Simulation summary

Crystal, Space group, System, Method, ²⁷Al quadrupolar coupling constant [MHz], ∫(ρ↑ − ρ↓) dV over the atom's Voronoi cell [electrons]
aluminum nitride, -, "Mg_Al–Ti_Al center, charge -1, spin 1/2, about Cs symmetry, nucleus: Al with 4 N at 1.84 to 1.90 Å, 3.12 Å from the atom with the most spin, mean of 2 alike", r²SCAN on HSE06 geometries, 2.98, 0.003
α-Al2O3, R-3c, "Ca on Al's site next to Si on Al's site, charge +1, spin 1/2, about C1 symmetry, nucleus: Al with 6 O at 1.80 to 2.18 Å, 2.18 Å from the atom with the most spin", DD-PBE0 on HSE06 geometries, -6.88, -0.008